Calculated properties

| crystal | symmetry | case | method | a-axis ρ₀λ figure of merit in the constant-mean-free-path approximation [×10⁻¹⁶ Ω m²] | b-axis ρ₀λ figure of merit in the constant-mean-free-path approximation [×10⁻¹⁶ Ω m²] | ρλ along the c axis at constant λ [×10⁻¹⁶ Ω m²] | constant-mean-free-path ρλ (harmonic mean over the three principal axes) [×10⁻¹⁶ Ω m²] |
|---|---|---|---|---|---|---|---|
| Lu2Ir3Si5 | Ibam | r2SCAN structure, axes c < a < b | r²SCAN with spin–orbit coupling | 36.8 | 33.9 | 36.2 | 35.6 |